Calculated properties

DFT-HSE06 predicts that Al2In3P4Sb [Imm2] has an electron effective mass of 0.14 electron masses.
SCAN predicts that SbScY [P4/nmm] has a density of states within about 0.2 eV of the Fermi level of 0.811 states/eV per atom.